With HSE06+D3, we obtain for monoclinic C5H8NO3PTe (#14) a mass density of 2.163 g cm⁻³, a mean distance to the closest neighbouring atom of 1.176 Å, a unit-cell parameter a of 8.395 Å, a lattice constant b of 11.35 Å, a cell parameter along the c axis of 9.311 Å and a β angle of the conventional unit cell of 91.71 degrees.
Calculations on rhombohedral Y8Se3 (#166) with r²SCAN+rVV10 yield a mass density of 4.943 g cm⁻³, a mean distance to the closest neighbouring atom of 3.116 Å, a unit-cell parameter a of 3.831 Å, a cell parameter along the c axis of 75.17 Å and a d_avg (Y site to first-shell neighbours) of 3.225 Å.
With DFT (PBEsol), we obtain for tetragonal U2PtC2 (#139) a mass density of 15.40 g cm⁻³, a mean distance to the closest neighbouring atom of 2.159 Å, a unit-cell parameter a of 3.481 Å, a cell parameter along the c axis of 12.37 Å and a mean bond length between the Pt site and its 2 nearest neighbours of 2.086 Å.
With r2SCAN meta-GGA, we obtain for Ba4TiSn2RuO12 (R-3m) a mass density of 6.525 g cm⁻³, a mean distance to the closest neighbouring atom of 2.173 Å, a unit-cell parameter a of 5.832 Å, a cell parameter along the c axis of 29.23 Å and a mean bond length between the Ti site and its 6 nearest neighbours of 1.972 Å.
Calculations on MgZrCoIn (F-43m) with r2SCAN meta-GGA yield a mass density of 7.083 g cm⁻³, a mean distance to the closest neighbouring atom of 2.803 Å, a unit-cell parameter a of 6.473 Å and a mean bond length between the Co site and its 8 nearest neighbours of 2.803 Å.
Calculations on cubic LiSe2 (#205) with r2SCAN meta-GGA yield a mass density of 4.185 g cm⁻³, a mean distance to the closest neighbouring atom of 2.428 Å, a unit-cell parameter a of 6.396 Å and a d_avg (Se site to first-shell neighbours) of 2.290 Å.
With r2SCAN meta-GGA, we obtain for CuAlSTe (Pmm2) a mass density of 4.620 g cm⁻³ and a mean distance to the closest neighbouring atom of 2.383 Å.
Calculations on orthorhombic Cs2K2HfSe4 (#21) with r2SCAN meta-GGA yield a mass density of 3.145 g cm⁻³, a mean distance to the closest neighbouring atom of 2.928 Å, a unit-cell parameter a of 7.579 Å, a lattice constant b of 14.89 Å, a cell parameter along the c axis of 7.843 Å and a mean bond length between the K site and its 4 nearest neighbours of 3.205 Å.
With r2SCAN meta-GGA, we obtain for monoclinic Nb2HfO6 (#15) a mass density of 7.062 g cm⁻³, a mean distance to the closest neighbouring atom of 1.995 Å, a unit-cell parameter a of 16.05 Å, a lattice constant b of 4.814 Å, a cell parameter along the c axis of 5.633 Å and a β angle of the conventional unit cell of 96.02 degrees.
Calculations on orthorhombic CdAlH5 (#71) with HSE06 hybrid DFT yield a mass density of 3.216 g cm⁻³, a mean distance to the closest neighbouring atom of 1.741 Å, a unit-cell parameter a of 3.406 Å, a lattice constant b of 6.129 Å, a cell parameter along the c axis of 7.144 Å and a d_avg (H site to first-shell neighbours) of 1.723 Å.
Calculations on BaCaMg4Sb4 (Cmmm) with HSE06 hybrid DFT yield a mass density of 4.304 g cm⁻³, a mean distance to the closest neighbouring atom of 3.030 Å, a unit-cell parameter a of 6.348 Å, a lattice constant b of 14.62 Å, a cell parameter along the c axis of 6.333 Å and a mean bond length between the Sb site and its 4 nearest neighbours of 2.869 Å.
Calculations on tetragonal Li2AlH5 (#123) with r2SCAN meta-GGA yield a mass density of 0.942 g cm⁻³, a mean distance to the closest neighbouring atom of 1.863 Å, a unit-cell parameter a of 5.003 Å, a cell parameter along the c axis of 3.232 Å and a mean bond length between the Li site and its 10 nearest neighbours of 2.417 Å.